Computed values

r2SCAN gives Co₂Ni (#12) a magnetic moment at the Ni site of 0.72 μB.
r2SCAN gives SrCaPdGa (#38) an elastic tensor component C11 of 62.3 GPa, an elastic tensor component C12 of 27.4 GPa, an elastic tensor component C13 of 20.9 GPa, an elastic tensor component C22 of 51.6 GPa, an elastic tensor component C23 of 28.0 GPa and an elastic tensor component C33 of 44.8 GPa.
r²SCAN+SOC predicts that CsGaS₂-mC16 has an Eg (r2SCAN+SOC) of 3.78 eV.
r2SCAN predicts that Na3MnNp3S8 (R-3m) has a Js of 0.49 T and a Fermi-level spin polarization of 100 %.
r2SCAN predicts that CaPd₃Sn₂ (#62) has a calculated band gap including spin-orbit coupling of 0.00 eV.
r2SCAN gives La₂ScHfP₄ (#10) an elastic tensor component C46 of 22.6 GPa.
r2SCAN gives Ti4MoC4N (R-3m) a ΔEf of -1.00 eV atom⁻¹.
r2SCAN gives NiGaIO6 (P-31c) an energy offset ΔE to the next same-spin valence band of 0.16 eV.
r2SCAN gives Cu3OF5 (P-1) an E_hull of 70 meV per atom, a cohesive energy of the solid of 3.65 eV atom⁻¹ and a crystal density of 5.03 g/cm^3.
r2SCAN predicts that YRhBi (#62) has an unscreened free-carrier plasma energy ħω_p of 3.59 eV, a lowest of the three principal unscreened plasma energies of 3.15 eV, a lowest volume plasmon energy Ep of 15.53 eV, a solar absorptance at zero transmittance of 52 %, a T_vis of a 10 nm film of 32 % and a spectral extent of optical hyperbolicity of 0.00 eV.
r2SCAN gives TaZn₂Ga (#123) a reflectivity at 450 nm of 50 %, a reflectivity at 550 nm of 46 %, a reflectivity at 633 nm of 43 % and a reflectivity at 650 nm of 43 %.
r²SCAN+rVV10 gives C₂H₆O₂S (#63) an E_hull of 149 meV per atom, a cohesive energy of the solid of 3.96 eV atom⁻¹ and a crystal density of 1.59 g/cm^3.
r2SCAN gives TlInMo2O8 (Pnma) an E_hull of 0.0 meV per atom, a cohesive energy of the solid of 5.17 eV atom⁻¹, a crystal density of 5.35 g/cm^3 and a DFT+SOC formation energy of -1.944 eV atom⁻¹.
r2SCAN predicts that Hf₄NiPt (#97) has a reflectivity at 450 nm of 55 %, a reflectivity at 550 nm of 57 %, a reflectivity at 633 nm of 60 % and a reflectivity at 650 nm of 61 %.
r2SCAN predicts that Hf4PdZn (Cmmm) has a Hf-5d N(EF) per eV per Hf atom of 0.35, a Pd-4d N(EF) per eV per Pd atom of 0.10 and a Zn-3d N(EF) per eV per Zn atom of 0.008.
r2SCAN predicts that LiPbPuO₅ (#15) has a magnetic moment of 0.00 μB per atom.